{"compound": "α-cristobalite SiO2(101) slab with 4.9 single Si–OH groups per square nanometer of surface", "system": "reaction O-GeH3* + H2O → O-GeH2(OH)* + H2 (co-reactant's ligand exchange; following O-H* + Ge2H6 → O-GeH3* + GeH4; the grafted Ge is bonded to one O of the surface; GeH3 = germyl), lateral cell size 1.63 nm²", "method": "HSE06-D3(BJ)//r2SCAN+rVV10 with a CCSD(T) cluster correction", "remark": "r2SCAN+rVV10 missed its lab check on barriers", "barrier height ΔE‡ referenced to the adsorbed reactant state [eV]": 2.20, "transition state energy ETS referenced to the non-interacting reactants [eV]": 1.52, "reverse barrier from the adsorbed products [eV]": 2.16}